Computed values

r2SCAN meta-GGA predicts that Na$_{2}$ZnGeO$_{4}$ in I$\bar{4}$ (element: Na) has a binding energy of the loosest Na atom of 4.65 eV, a voltage for the loosest Na atom of 4.65 V, a volume that the loosest Na atom takes up of 4.6 Å³ and a change of the cell's net moment with one Na atom removed of 1 μB.
r2SCAN meta-GGA gives brizziite (NaSbO$_{3}$) (element: Na) a binding energy of the loosest Na atom of 5.88 eV, a voltage for the loosest Na atom of 5.88 V, a volume that the loosest Na atom takes up of -4.5 Å³, a change of the cell's net moment with one Na atom removed of 1 μB and a voltage at which the first Na leaves of 5.88 V.
r2SCAN meta-GGA predicts that Na26ScNb7O32 in P1 (element: Na) has a binding energy of the loosest Na atom of 1.26 eV, a voltage for the loosest Na atom of 1.26 V, a volume that the loosest Na atom takes up of 10.8 Å³, a change of the cell's net moment with one Na atom removed of 1 μB and a voltage at which the first Na leaves of 1.26 V.